Formula  Space group  Method  Remark  Result  lab value
orthorhombic thallium fluoride  Pbcm, No. 57  HSE06 hybrid DFT  -  calculated least direct gap 4.49 eV; density 7.34 g/cm³; energy above competing phases -176 meV/atom  density 8.36 g/cm³ (293 K)
rhombohedral NaSmSe$_2$  R3m, No. 160  HSE06 hybrid DFT  4f levels left out  calculated least direct gap 3.24 eV  -
tetragonal NaAuSe  I4/mmm, No. 139  HSE06 hybrid DFT  -  calculated least direct gap 2.81 eV  -
GeF2  P41212  HSE06 hybrid DFT  -  calculated least direct gap 5.62 eV  -
triclinic Rb$_3$ReNCl$_5$  P1, No. 1  HSE06 hybrid DFT  -  calculated least direct gap 2.45 eV  -
monoclinic rubidium dichromate  C2/c, No. 15  r2SCAN+rVV10  -  calculated least direct gap 3.10 eV  -
triclinic Zr$_2$HS$_3$Br$_3$  P1, No. 1  HSE06 hybrid DFT  -  calculated least direct gap 3.18 eV  -
orthorhombic indium sulfide bromide  Pmmn, No. 59  HSE06 hybrid DFT  -  calculated least direct gap 2.63 eV  -